We ran transition-state theory on optB88-vdW//r²SCAN+rVV10 on HCOOH adsorbed on methylated a-SiO₂ slab modeling SiOCH, bearing 2.8 Si-CH₃ groups and 1.4 OH groups per nm² (1.45 nm² of surface per supercell) (remark: not checked against measurements; one patch of a glass that a learned potential made; the slab may have a lower form) and found that its Arrhenius activation energy of molecular desorption (250 °C) is 0.75 eV, its log10 of the rate constant of molecular desorption in s⁻¹ (150 °C) is 7.7, its log10 of the rate constant of molecular desorption in s⁻¹ (250 °C) is 9.4, its log10 of the rate constant of molecular desorption in s⁻¹ (350 °C) is 10.6 and its log10 of the rate constant of molecular desorption in s⁻¹ (450 °C) is 11.4.